Computed values

Formula  Space group  Case  Theory  Remark  Result
RbAgH2Cl4  I222, #23  -  MN12-SX  -  theoretical smallest direct gap 4.459 eV
Fr2MoCuI6  Fm-3m, #225  P = 1.5 GPa  PBE0  not the ground state  volume 36.5 Å³ per atom